Computed values

DFT-r2SCAN run on Co₆RhPt in P4/mmm finished: total magnetic moment per atom = 1.66 μB/atom
DFT-r2SCAN run on Mg₅Cu₂As₄ in P-4m2, (112) facet finished: ionization potential (IP) = 4.40 eV
r²SCAN+rVV10 run on Co₂FeRuS₅ in Cm finished: ρ_calc = 4.85 g/cm^3, E_compound − E_competing phases = 211 meV/atom, E_coh per atom = 4.49 eV per atom, total density of states (TDOS) at E_F = 0.38 per eV per atom
r²SCAN+rVV10 run on Pb2TiO5 in P1 finished: total magnetic moment per atom = 0.00 μB/atom